Ca$_4$BiSeSI (I-4m2)
functional: PET-OMAD-S (machine-learned potential)
remark: doubtful: the cell and its end members may not have kept one structure
ΔH$_{mix}$ relative to Ca$_4$BiSe$_2$I (I4/mmm) and Ca$_4$BiS$_2$I (I4/mmm): -2.073 meV atom⁻¹